Computed values

| crystal | space group | method | calculated bandgap [eV] | measured |
|---|---|---|---|---|
| silica | Pnma | HSE06 hybrid DFT | 7.5 | SiO2 (phase not stated): band gap 8.8 eV (approximate value) |